Crystal  Symmetry  Case  observed  Functional  Remark  Result
ordered Sn1.25Si0.75Pb  #156  -  -  r2SCAN meta-GGA  -  min. optical phonon freq. at Γ (imag. as negative) 18.15 cm-1
CdP2  I4122  on the lattice of CdAs2  unstrained CdP2 (phase not stated): band gap 1.93 eV (approximate)  HSE06 hybrid DFT  -  calculated bandgap 0.92 eV
InAl3N3As  Pm  at 4 GPa  -  PET-OMAD-S (machine-learned potential)  -  min. optical phonon freq. at Γ (imag. as negative) 79.89 cm-1
SSbSc2  #160  -  -  PET-MAD-S 1.6 (machine-learned potential)  -  average volume per atom 22.0 Å³ per atom
Al2InP2Sb  #119  -  -  CAM-B3LYP  -  calculated Eg (direct) 4.532 eV
Hf2NiRh  #123  -  -  MS-PBEl  -  ΔHf -0.65 eV atom⁻¹
Au4Ti  #87  -1.5% uniaxial strain along [100]  -  HSE06 hybrid DFT  -  density of states within about 0.2 eV of the Fermi energy 0.384 states/eV per atom; strain energy per atom 0.776 meV/atom; σ_uniaxial (tensile > 0) -0.855 GPa
indium(I) sulfide (In2S)  #63  -4.5% biaxial strain in the (001) plane  -  HSE06 hybrid DFT  without LO-TO splitting  highest Γ-point phonon frequency 208 cm-1